Simulation summary

[GGA-PBEsol] Fe6AlSi5 (space group Immm), (001) surface, 11.7 Å film: E_surf = 2.3 J/m^2
[GGA-PBEsol] monoclinic Ta2NbMo8 (space group C2/m, #12), (001) surface plane, 6.8 Å film: E_surf = 3.6 J/m^2
[HSE] cubic cobalt diselenide (space group Fd-3m, #227), (001) surface plane, 4.8 Å film (remark: doubtful: it includes the strain energy of another functional's geometry): E_surf = 0.7 J/m^2
[GGA-PBEsol] rhombohedral SrAg2Zn (space group R-3m, #166), (11-20) surface plane, 4.5 Å film: E_surf = 0.8 J/m^2